Computed values

GGA-PBE run on Ba2ScTaO6 in P4/mmm, -3.6% biaxial strain in (001), no Poisson relaxation (remark: without LO-TO splitting) finished: top optical phonon = 728 cm⁻¹
rSCAN run on ordered Hf0.25Ti0.75Si2 in Amm2 (remark: doubtful: it includes the strain energy of another functional's geometry) finished: energy of formation = -0.5 eV per atom
LDA run on PbCaRu2O6 in I-42m finished: density = 7.941 g/cm³, mean distance to the nearest neighbour = 2.037 Å, lattice constant a = 5.480 Å, lattice constant c = 7.597 Å, mean distance from the Pb site to its 4 nearest neighbours = 2.440 Å
PET-MAD-S 1.6 (machine-learned potential) run on TiPt3Si3Ge in Pm finished: shear modulus (Hill average) = 56.77 GPa, Young's modulus (Hill average) = 150.8 GPa
r²SCAN run on ordered In0.5Ga0.5S0.5Te0.5 in Fmmm, at 1 GPa finished: longest distance from Ga to its first shell of neighbours = 3.944 Å, change in volume = -3.564 %
PBE+D3(BJ) run on MoSeS in P-3m1, +1.2% biaxial strain in the (0001) plane finished: volume = 19 Å³ per atom
PET-OMat-S (machine-learned potential) run on WMo2 in I4/mmm finished: volume = 16 Å³ per atom
PBEsol+D3 run on SrMg2Al in P4/mmm, using the SrMg2Tl cell parameters finished: density of states within about 0.2 eV of the Fermi level = 0.561 states/eV per atom, mean Fermi velocity = 6.432 10⁵ m/s
PBE+D3(BJ) run on WMoS2Se2 in P3m1, +1% uniaxial strain along [11-20] finished: hole mass (harmonic mean over directions) = 0.743 m_e, energy relative to the unstrained cell = 1.091 meV/atom, uniaxial stress, positive in tension = 1.979 GPa
GGA-PBEsol run on In3GaP2As2 in Amm2, at 2 GPa finished: volume = 25 Å³ per atom
SevenNet-l3i5 (machine-learned potential) run on SiPb in F-43m finished: volume = 32 Å³ per atom
HSE run on WSeTe, sheet, +2% uniaxial strain in its plane, at right angles to a shortest lattice vector finished: computed band gap = 1.9 eV